Simulation summary

Formula; Case; Theory; Remark; Result
Mg-substituted GaP (F-43m, 3.12% Mg occupancy on the Ga site, 7.7×10²⁰ cm⁻³); neutral dopants in a periodic supercell, undoped r2SCAN lattice parameters, without SOC; TASK on r²SCAN geometries; not checked against measurements; theoretical band gap of the undoped host 2.371 eV
hexagonal AlN (P63mc) with Sn substituting for 2.78% of the Al atoms (1.3×10²¹ cm⁻³); neutral dopants in a periodic supercell, undoped r2SCAN lattice parameters, without SOC; r2SCAN meta-GGA; not checked against measurements; "theoretical band gap of the undoped host 4.882 eV; theoretical gap between the doped cell's filled and empty bands (at the sampled k-points) 0.454 eV"
InGaZnO4 (R3m) with Tl on 11.1% of the Zn sites (1.4×10²¹ cm⁻³); crystal with Ga and Zn in separate layers, periodic array of neutral dopants, at the undoped r2SCAN lattice, no spin-orbit coupling; HSE06 on r²SCAN geometries; not checked against measurements; theoretical band gap of the undoped host 2.995 eV
cubic SiC (3C, F-43m) with 6.25% of the silicon atoms replaced by cadmium (3.0×10²¹ cm⁻³); neutral dopants in a periodic supercell, undoped r2SCAN lattice parameters, without SOC; r2SCAN meta-GGA; not checked against measurements; theoretical band gap of the undoped host 1.720 eV
R3m-structured InGaZnO4 with 7.7×10²⁰ Pb atoms per cubic centimeter in place of 6.25% of its Ga atoms; crystalline, separate Ga and Zn layers, periodic dopants (q = 0), undoped r2SCAN cell, w/o SOC; LAK on r²SCAN geometries; not checked against measurements; "theoretical band gap of the undoped host 1.978 eV; theoretical gap between the doped cell's filled and empty bands (at the sampled k-points) 0.202 eV"
F-43m phase of BAs with O-for-As substitution at 6.25% of the As positions (doping level 2.3×10²¹ cm⁻³); ordered neutral dopants, lattice constants fixed at pristine r2SCAN values, dopant site symmetry mm2, SOC neglected; TASK on r²SCAN geometries; not checked against measurements; "theoretical band gap of the undoped host 1.579 eV; theoretical gap between the doped cell's filled and empty bands (at the sampled k-points) 0.167 eV"
MgZnO2 (Pmc21) with Sb on 12.5% of the Zn sites (2.6×10²¹ cm⁻³); ordered alloy, periodic array of neutral dopants, at the undoped r2SCAN lattice, site symmetry m, no spin-orbit coupling; HSE06 on r²SCAN geometries; not checked against measurements; theoretical band gap of the undoped host 3.845 eV
GaN (P63mc) with Sb on 6.25% of the N sites (2.7×10²¹ cm⁻³); periodic array of neutral dopants, at the undoped r2SCAN lattice, no spin-orbit coupling; LAK on r²SCAN geometries; not checked against measurements; "theoretical band gap of the undoped host 2.704 eV; theoretical gap between the doped cell's filled and empty bands (at the sampled k-points) 0.410 eV"
heavily magnesium-doped germanium (Fd-3m, 3.12% of sites substituted, 1.4×10²¹ cm⁻³); periodically doped with neutral impurities, r2SCAN cell parameters from before doping, excluding SOC, CB edge read at the L point; r2SCAN meta-GGA; "not checked against measurements; the band edge that is followed isn't the host's outermost in this method"; theoretical band gap of the undoped host 0.448 eV
P63mc 4H-SiC with 6.25% S occupancy of the Si sublattice (3.0×10²¹ cm⁻³); periodically repeated neutral dopants, k site coordinated by 4 C, r2SCAN lattice constants of the pristine host, site symmetry m, no SOC; HSE06 on r²SCAN geometries; not checked against measurements; theoretical band gap of the undoped host 3.137 eV
lanthanum-doped cubic SrTiO3 (space group Pm-3m), 3.7% Sr-site substitution, 6.2×10²⁰ cm⁻³; neutral dopants in a periodic supercell, undoped r2SCAN lattice parameters, without SOC; TASK on r²SCAN geometries; not checked against measurements; theoretical band gap of the undoped host 2.708 eV
Si-substituted AlSb (F-43m, 3.12% Si occupancy on the Al site, 5.4×10²⁰ cm⁻³); neutral dopants in a periodic supercell, lattice constants fixed at the undoped r2SCAN+rVV10 values, without SOC; HSE06 on r²SCAN geometries; not checked against measurements; theoretical band gap of the undoped host 1.739 eV
O-substituted InSb (F-43m, 3.12% O occupancy on the Sb site, 4.5×10²⁰ cm⁻³); neutral dopants in a periodic supercell, lattice constants fixed at the undoped r2SCAN+rVV10 values, without SOC; r2SCAN meta-GGA; not checked against measurements; theoretical band gap of the undoped host 0.112 eV
cubic SiC (3C, F-43m) with 3.12% of the carbon atoms replaced by titanium (1.5×10²¹ cm⁻³); ordered doping, neutral 3m-symmetry centers, lattice parameters constrained to undoped r2SCAN values, excluding spin-orbit coupling; LAK on r²SCAN geometries; not checked against measurements; "theoretical band gap of the undoped host 2.134 eV; theoretical gap between the doped cell's filled and empty bands (at the sampled k-points) 0.349 eV"
Zn2SnO4 (P4122) with Mo replacing 25% of the Sn atoms, i.e. 3.1×10²¹ Mo atoms per cm³; neutral dopants in a periodic supercell, undoped r2SCAN lattice parameters, without SOC; r2SCAN meta-GGA; not checked against measurements; theoretical band gap of the undoped host 2.006 eV
4H-SiC (P63mc) at a substitutional Mn doping level of 7.6×10²⁰/cm³ (1.56% of Si lattice sites); r2SCAN cell dimensions of the dopant-free crystal, periodic neutral dopants, k site 4-fold coordinated by C, local point group 3m, spin-orbit effects excluded; r2SCAN meta-GGA; not checked against measurements; theoretical band gap of the undoped host 2.605 eV
cubic diamond (Fd-3m) with 0.781% substitution of C by As (dopant density 1.4×10²¹ cm⁻³); neutral dopants in a periodic supercell, undoped r2SCAN lattice parameters, without SOC; TASK on r²SCAN geometries; not checked against measurements; theoretical band gap of the undoped host 4.302 eV
anatase TiO2 (I41/amd) with Ta at 1.56% of the Ti positions and a dopant density of 4.6 × 10²⁰ /cm³; neutral dopants in a periodic supercell, undoped r2SCAN lattice parameters, without SOC; r2SCAN meta-GGA; not checked against measurements; theoretical band gap of the undoped host 2.548 eV
cubic diamond (Fd-3m) with 0.781% substitution of C by Te (dopant density 1.4×10²¹ cm⁻³); ordered doping, neutral 3m-symmetry centers, lattice parameters constrained to undoped r2SCAN values, excluding spin-orbit coupling; r2SCAN meta-GGA; not checked against measurements; theoretical band gap of the undoped host 4.330 eV
Cd-substituted GaSb (F-43m, 1.56% Cd occupancy on the Ga site, 2.7×10²⁰ cm⁻³); neutral dopants in a periodic supercell, lattice constants fixed at the undoped r2SCAN+rVV10 values, without SOC; TASK on r²SCAN geometries; not checked against measurements; theoretical band gap of the undoped host 0.906 eV